DFT results

| Compound | Symmetry | Functional | Remark | Energy relative to the I-4 order [meV/atom] |
|---|---|---|---|---|
| ZnIn2Se4 | Aem2 | GGA-PBE | doubtful: it includes the strain energy of another functional's geometry | 9.461 |
| AgCuIn$_2$Se$_4$ | Fmm2 | HSE | doubtful: it includes the strain energy of another functional's geometry | 2.349 |
| LiCuGa2S4 | Ama2 | MS2 | doubtful: it includes the strain energy of another functional's geometry | 59.51 |
| zinc gallium selenide | Ama2 | PBE+D3(BJ) | - | 18.43 |